Relaxed structures from a DFT study of the aqueous equilibrium [Co(C6H5N3)(H2O)5]³⁺ ⇌ [Co(C6H5N3)(OH)(H2O)4]²⁺ + H⁺; ligand, in any protonation state: benzotriazole

They can include metastable forms and fragments. Learned potentials proposed many of the starting structures.

A dissolved species with 12 outer waters (6 C, 1 Co, 38 H, 3 N and 17 O atoms, charge +2, singlet), relaxed in B3LYP-D4 in a continuum of water:
65
pbc="F F F"
Co -0.334 0.214 -0.103
C 3.043 -2.147 0.13
C 4.296 -2.507 0.654
C 4.786 -1.696 1.664
C 4.062 -0.567 2.139
C 2.828 -0.211 1.622
C 2.317 -1.027 0.594
N 1.156 -0.998 -0.143
N 1.14 -1.989 -0.981
N 2.249 -2.685 -0.841
H 4.841 -3.376 0.284
H 5.755 -1.926 2.112
H 4.498 0.036 2.939
H 2.278 0.654 1.985
O -0.28 0.324 -2.025
O -1.538 -1.337 -0.222
O -0.375 0.082 1.818
O 0.805 1.669 0.037
O -1.897 1.392 -0.035
H 2.365 -3.517 -1.461
H -0.307 1.261 -2.367
H -0.994 -0.171 -2.509
H -1.632 -1.886 0.608
H -2.446 -1.086 -0.51
H -0.061 0.904 2.283
H -1.307 -0.053 2.148
H 1.412 1.714 -0.727
H -2.641 1.016 -0.564
H -1.745 2.315 -0.37
O -2.105 -1.07 -3.447
H -1.674 -1.955 -3.339
H -2.099 -0.878 -4.398
O 0.333 3.926 1.158
H 1.123 4.484 1.099
H 0.565 3.053 0.682
O -0.193 2.832 -2.941
H -0.591 3.026 -3.802
H -0.688 3.367 -2.274
O 0.183 2.262 3.303
H 1.018 2.257 3.795
H 0.259 3 2.646
O -2.109 1.63 4.716
H -1.306 1.966 4.252
H -2.705 2.391 4.783
O -0.648 -3.308 -2.791
H -0.17 -2.784 -2.107
H -1.226 -3.904 -2.289
O 2.463 2.224 -2.259
H 2.713 1.432 -2.759
H 1.609 2.505 -2.652
O -2.794 -0.279 2.928
H -2.662 0.412 3.632
H -3.524 0.042 2.377
O -3.663 -0.155 -1.407
H -3.329 -0.472 -2.278
H -4.618 -0.317 -1.385
O 1.941 -4.649 -2.766
H 1.884 -5.577 -2.491
H 1.014 -4.376 -2.934
O -1.491 3.948 -0.827
H -2.236 4.568 -0.797
H -0.878 4.193 -0.089
O -1.859 -2.739 2.021
H -2.531 -3.434 1.945
H -2.282 -2.021 2.538
